optB86b-vdW predicts that a (110) film of BeSnSb2 (about 11 Å thick (on the ordered crystal's own axes)) has a vacuum work function of 4.72 eV.